Calculated properties

Task: estimate the PBEsol result for ordered Ba<sub>0.25</sub>Ca<sub>0.75</sub>ZnGe (space group C2/m, monoclinic).
Answer: density of electronic states g(E) within roughly 0.4 eV on either side of the Fermi level 0.257 states/eV per atom

Q: What does HSE06 give for Ba2In3Si (space group Amm2)?
A: The density of electronic states g(E) within roughly 0.4 eV on either side of the Fermi level is 0.487 states/eV per atom.